We ran r2SCAN with HSE06 band edges on Si vacancy in Zn2SnSiP4 (I-4) (remark: further charges may be stable) and found that its (2+/+) CTL above the VBM is 0.10 eV, its (2+/+) CTL below the CBM is 1.84 eV, its (+/0) CTL above the VBM is 0.43 eV, its (+/0) CTL below the CBM is 1.52 eV, its (0/2-) CTL above the VBM is 1.94 eV and its (0/2-) CTL below the CBM is 0.01 eV. When the C–Mg complex (CSi–MgSi) in beta-Si₃N₄ (No. 176) is calculated with HSE, the complex binding energy ((C(Si)–Mg(Si))× from C(Si)× + Mg(Si)×, positive if bound) is 2.75 eV, the complex binding energy ((C(Si)–Mg(Si))′ from C(Si)× + Mg(Si)′, positive if bound) is 1.24 eV and the complex binding energy ((C(Si)–Mg(Si))′′ from C(Si)× + Mg(Si)′′, positive if bound) is 0.46 eV. When the Al₉Mn₂ (010) surface (No. 14) (top layer a half-occupied layer of Al, then Al, MnAl, Al, Al, Al, MnAl, Al, 2 Al and Al) is calculated with r²SCAN, the average surface stress (f_xx + f_yy)/2 (positive in tension) is 0.8 N/m. We ran r2SCAN with HSE06 band edges on a H interstitial (Hᵢ) in WAlO₄ (No. 12) (remark: further charges may be stable) and found that its (+/0) CTL above the VBM is 1.59 eV and its (+/0) CTL below the CBM is 0.75 eV. We ran HSE on Hf incorporated on the Mo sublattice (HfMo) in 2H-MoS₂ (No. 194) and found that its (0/-) CTL above the VBM is 0.26 eV, its (0/-) CTL below the CBM is 1.20 eV, its (-/2-) CTL above the VBM is 0.79 eV and its (-/2-) CTL below the CBM is 0.67 eV. We ran HSE on Li incorporated on the Zn sublattice (LiZn) in ZnCu₂SiTe₂S₂ (No. 5) and found that its (0/-) CTL above the VBM is 0.08 eV and its (0/-) CTL below the CBM is 1.70 eV. We ran r²SCAN on the Pd₃Y₄Si (010) surface (No. 25) (top layer Y₂Pd₂, then Y₂PdSi) and found that its work function Φ is 3.38 eV. We ran r2SCAN+rVV10 with HSE06 band edges on interstitial Sr in Sr4BiI5 (C2/m) (in the growth that favours it most) (remark: further charges may be stable) and found that its defect formation energy at the valence band maximum (q = +2) is -2.15 eV. We ran HSE on a random mixed crystal of Sr₁.₅Ba₀.₅SiO₄ (No. 62) (remark: The cell didn't keep the structure that is given, since the atoms of one kind of site moved 0.33 Å together, so its values are those of a distorted form) and found that its calculated band gap with SOC is 6.30 eV. We ran r²SCAN on the ordered Sr₀.₂Ca₀.₈O (31-2) surface (No. 12) (top layer SrCa₄O₅, then SrCa₄O₅) and found that its γ_surf is 0.73 J m-2. When Pb incorporated on the Bi sublattice (PbBi) in Bi₂Se₃ (No. 12) (Wyckoff position 4i (0.23, 0, 0.7), at the chemical potential limit that most favours the defect) is calculated with r2SCAN+rVV10 with HSE06 band edges, the defect formation energy at the valence band maximum (q = +1) is 0.85 eV and the defect formation energy at the valence band maximum (q = -1) is 1.80 eV. We ran r2SCAN+U on a random alloy of YV0.25Mn0.75O3 (Pnma) and found that its enthalpy of formation is -3.10 eV atom⁻¹. When the beta-In₂S₃ (112) surface (top layer a half-occupied layer of InS₂, then InS₂ and S) is calculated with r²SCAN, the γ_surf is 0.38 J m-2. We ran r²SCAN on the neutral Mg vacancy (VMg) in ordered Mg₀.₁₂₅Zn₀.₈₇₅O (No. 8) (Mg-rich) and found that its ΔE_f is 8.72 eV. When MoSrN₃ (No. 1) is calculated with r2SCAN with HSE06 band edges, the p-type pinning energy E_pin(p) − E_VBM is 1.37 eV and the n-type doping limit below the CBM is -0.88 eV. We ran HSE on the BeCd₄S₅ (210) surface (No. 82) (top layer S, then Cd₄BeS₃, from the bulk band edges) and found that its ionization potential (IP) is 6.74 eV.